First-principles data

ordered Si0.5Ge0.5 (Imm2, No. 44); PBE; incompressibility: 75 GPa